First-principles data

Compound	Space group	Case	Functional	WF [eV]
TaGe2	-	(0001) film, about 9 Å thick, with Si for the outermost Ge	PBEsol	4.4
(100) AgAl3 surface	C2/m	film thickness 4.8 Å	PBE	4.3